Simulation summary

formula  symmetry  method  high-frequency dielectric constant (HSE06)  lab value
antifluorite dipotassium monoxide  No. 225  HSE06, on the structure from r2SCAN+rVV10  2.72  -
Sr2B2O5  P21/c  HSE06, on the structure from r2SCANh  2.65  -
Pb15TiO17 (lead titanium oxide)  No. 25  HSE06, on the structure from r2SCAN+rVV10  5.80  -
Cd3BeS4 (cadmium beryllium sulfide)  No. 31  HSE06, on the structure from r2SCAN  5.14  -
Bi2TiO5 (bismuth titanium oxide)  No. 36  HSE06, on the structure from r2SCAN+rVV10  4.92  -
Sc2O3 (scandium sesquioxide)  No. 167  HSE06, on the structure from r2SCAN  4.04  Sc2O3 (Ia-3): electronic permittivity = 4 (from n squared)
InSbS  No. 12  HSE06, on the structure from r2SCAN+rVV10  7.99  -
Gd2ZrO5 (gadolinium zirconium oxide)  No. 63  HSE06, on the structure from r2SCAN  3.54  -
Y2BeO4 (yttrium beryllium oxide)  No. 62  HSE06, on the structure from r2SCAN  3.36  -
Ag3AsS4 (silver tetrathioarsenate)  No. 31  HSE06, on the structure from r2SCAN  6.37  -
CaV3O8 (calcium vanadium oxide)  No. 11  HSE06, on the structure from r2SCAN+U  10.30  -